Calculated properties

Formula & Method & log₁₀(ρ$_{c}$ in Ω·cm²) \\
\hline
B substituting for Si in plane 2 (site 1, 4 Si neighbors) at the a-Ti$_{0.50}$Si$_{0.50}$/Si interface, sample 14 & a tunnelling model on r²SCAN (VASP, relaxed) & -8.95 \\
Ga for Si in plane 3 (site 1, with 2 Ge and 2 Si as neighbours) at a contact of amorphous Ti0.50(Si,Ge)0.50 on Si0.5Ge0.5, wide sample 1 & a tunnelling model on HSE06 (VASP, unrelaxed) & -9.21 \\
P substituting for Si in plane 5 (site 1, 4 Si neighbors) at the a-Ti$_{0.50}$Si$_{0.50}$/Si interface, sample 3 & a tunnelling model on r²SCAN (VASP, relaxed) & -9.56 \\
substitutional Ga on Si site 7 (7 Ti and 1 Si neighbors) in the film of the amorphous Ti$_{0.50}$Si$_{0.50}$/Si contact (sample 15) & a tunnelling model on r²SCAN (our DFT code, on VASP's structure) & -9.01 \\
In for Si in plane 4 (site 1, with 4 Si as neighbours) at a contact of amorphous Ti0.50Si0.50 on Si, sample 11 & a tunnelling model on r²SCAN (VASP, relaxed) & -9.22 \\
amorphous Ti$_{0.62}$(Si,Ge)0.38 contact to Si$_{0.5}$Ge$_{0.5}$ with Ge replaced by S in the film (sample 3, site 8, neighbours: 9 Ti) & a tunnelling model on HSE06+SOC & -8.78 \\
As for Si in plane 2 (site 3, with 4 Si as neighbours) at a contact of amorphous Ti0.33Si0.67 on Si, sample 4 & a tunnelling model on r²SCAN (VASP, relaxed) & -9.43 \\
S-doped a-Ti$_{0.50}$Si$_{0.50}$/Si contact (wide sample 2, dopant on Si site 1 in the film, next to 2 Ti + 4 Si) & a tunnelling model on r²SCAN (VASP, unrelaxed) & -9.35 \\
Al in a void of the film (site 1, with 1 Ti, 2 Ge and 1 Si as neighbours) at a contact of amorphous Ti0.50(Si,Ge)0.50 on Si0.5Ge0.5, sample 11 & a tunnelling model on r²SCAN (VASP, relaxed) & -9.07 \\